We ran r2SCAN+rVV10 on a freestanding (010)-oriented ZrO₂ thin film 6 cation layers thick, cut from the ferroelectric orthorhombic Pca2_1 phase (1 by 2 cell, nothing adsorbed on either side, c is the polar direction) (remark: not checked against measurements) and found that its spacing between cation layers 1 and 2 (counted from the face with the higher vacuum level) is 2.535 Å, its spacing between cation layers 2 and 3 (counted from the face with the higher vacuum level) is 2.597 Å, its spacing between cation layers 3 and 4 (counted from the face with the higher vacuum level) is 2.448 Å, its spacing between cation layers 4 and 5 (counted from the face with the higher vacuum level) is 2.704 Å and its spacing between cation layers 5 and 6 (counted from the face with the higher vacuum level) is 2.285 Å.